## Hf4SSe5Te2 in Pm
r²SCAN+rVV10 results
ΔH_f: -1.25 eV per atom

## Hg2SiSeS3 in P1
DFT (LDA) results
remark: doubtful: it includes the strain energy of another functional's geometry
ΔH_f: -0.44 eV per atom

## Hf3VAl2C2 in P3m1, trigonal
optB88-vdW results
remark: doubtful: it includes the strain energy of another functional's geometry
ΔH_f: -0.66 eV per atom

## Ag2ScF5 in Immm
DFT-PBEsol results
ΔH_f: -2.39 eV per atom